Calculated properties

formula; symmetry; case; functional; remark; result
hcp Fe; P63/mmc; -1.5% strain applied along the [11-20] axis; PBEsol; doubtful; "density of states within about 0.2 eV of the Fermi level 1.237 states/eV per atom; mean Fermi velocity 3.669 10⁵ m/s"
MnNbP2; P-3m1; under 4.5 GPa; AM05; -; calculated band gap 0.0 eV